Calculations on the balanced reaction MoF₆(g) + 21/2 SiH₂I₂(g) → MoSi₂(s) + 3/2 SiF₄(g) + 7 SiHI₃(g) + 7 H₂(g) with CCSD(T) with measured sublimation enthalpies and rev-vdW-DF2's formation energy of the solid yield a change in enthalpy on reaction, ΔH, at 298 K of -11.29 eV.